crystal & symmetry & functional & remark & mixing enthalpy with respect to Fmm2 In2Ga2Se3Te and Fmm2 In2Ga2Se3S [meV/atom] \\
\hline
In4Ga4Se6TeS & Amm2 & DFT (PBEsol) & doubtful: the cell and its end members may not have kept one structure & 1.141 \\